strained cells' stresses (r²SCAN+U) predicts that Cu2Zn3Sb4O16 in P1 has a longitudinal modulus, as AMSET was given it of 111 GPa.
strained cells' stresses (r²SCAN) predicts that MgGeP₂ in I-42d, no. 122 has a longitudinal modulus, as AMSET was given it of 119 GPa.
strained cells' stresses (r²SCAN+rVV10) gives Sr₃TaSb₃O in Pnma, no. 62 (temperature: 600, carriers: holes, doping: 19) a longitudinal modulus, as AMSET was given it of 58 GPa.
strained cells' stresses (r²SCAN) gives SrCu₂GeSe₄ in Ama2, no. 40 a longitudinal modulus, as AMSET was given it of 80 GPa.
strained cells' stresses (r²SCAN+rVV10) predicts that AgZn2AlSe4 in I-42m has a longitudinal modulus, as AMSET was given it of 97 GPa.
strained cells' stresses (r²SCAN) predicts that YVO₂(SeO₃)₂ in P2₁/c, no. 14 has a longitudinal modulus, as AMSET was given it of 58 GPa.
strained cells' stresses (r²SCAN+rVV10) predicts that Li₂HgGeO₄ in I-42m, no. 121 has a longitudinal modulus, as AMSET was given it of 130 GPa.
strained cells' stresses (r²SCAN+rVV10) predicts that AgZn₃GaS₅ in P1, no. 1 has a longitudinal modulus, as AMSET was given it of 115 GPa.